the reaction MoOBr3* → MoOBr2* + Br* on Mo(110) was studied in harmonic transition-state theory on RPBE//rev-vdW-DF2 (remark: further bonds break past the saddle), where its log10 of the rate constant of the forward reaction in s⁻¹ at 200 °C equals 11.7, its log10 of the rate constant of the forward reaction in s⁻¹ at 300 °C equals 11.8, its log10 of the rate constant of the forward reaction in s⁻¹ at 400 °C equals 11.9 and its log10 of the backward rate constant in site⁻¹ s⁻¹ at 300 °C and unit coverages equals 10.2. the reaction Ru(C2H5)Cp(CO)2* + O* → Ru(C2H5)Cp(CO)* + CO2* on Ru(0001) precovered with 5.0 O per nm² (1.59 nm² cell) was studied in harmonic transition-state theory on r2SCAN+rVV10//rev-vdW-DF2 (remark: the same calculation in rev-vdW-DF2 missed its lab check on clean surfaces' barriers; the barrier may be too low, as DFT didn't follow the whole path; DFT didn't follow the whole path; may be too fast, as any rise to the separated fragments isn't counted), where its lg(kf/s⁻¹) at 200 °C, site-normalised, unit coverages equals -3.3, its lg(kf/s⁻¹) at 300 °C, site-normalised, unit coverages equals -0.6 and its lg(kf/s⁻¹) at 400 °C, site-normalised, unit coverages equals 1.3.